DFT results

Q: What does DFT-r2SCAN give for an ordered alloy with Bi substituting for 1 of 8 As atoms in AsGa in No. 216 (neutral Ga8As7Bi cell of symmetry F-43m, in tension along [111], other stresses relaxed)?
A: The separation of the gallium–arsenic neighbours most extended by the load at 12.5% applied tensile strain is 2.825 Å, the separation of the gallium–arsenic neighbours most extended by the load at 15% applied tensile strain is 2.966 Å, the separation of the gallium–arsenic neighbours most extended by the load at 16.2% applied tensile strain is 3.033 Å and the separation of the gallium–arsenic neighbours most extended by the load at 17.5% applied tensile strain is 3.228 Å.

Task: estimate the PBEsol on r2SCAN+rVV10 geometries result for a substrate-free HfO$_{2}$ film 6 cation layers thick, cut parallel to the (001) plane of the monoclinic P21/c crystal (2×1 cell, bare, doped with 1 Al for Hf and 1 F for O per 53 Å² cell, dopants in the second cation layer) (remark: the same calculation in r2SCAN+rVV10 missed its lab check).
Answer: Al segregation energy ΔE$_{seg}$ (mid-film reference, negative when energetically preferred) -0.275 eV per Al